Q: What does r2SCAN+rVV10 on r2SCAN geometries give for brittle cleavage along a (111) sheet of Li solutes occupying Ir lattice sites in Ir (space group #225) (3.91 Li atoms/nm² (1 per 4 primitive surface cells), charge-neutral supercell, cleaved between atomic layers 2.22 Å apart) (remark: not checked against measurements)?
A: The change in rigid work of separation per Li atom relative to the pure crystal is 0.02 eV, the ideal cleavage strength (rigid separation, estimated at the opening where the r2SCAN stress peaks) is 43.0 GPa and the relative change in cohesive strength vs. the pure crystal (estimated at the r2SCAN peak-stress separation) is -4.6 %.